* Li2HfS3 (space group #12): harmonic phonons in HSE06 (as a correction to r2SCAN's) 1D u_rms (Li, 298 K, HSE06) 0.171 Å, Li phonon band center from HSE06 221 cm^-1
* Li2PdO3 (space group C2/m): harmonic phonons in HSE06 (as a correction to r2SCAN's) 1D u_rms (Li, 298 K, HSE06) 0.126 Å, Li phonon band center from HSE06 323 cm^-1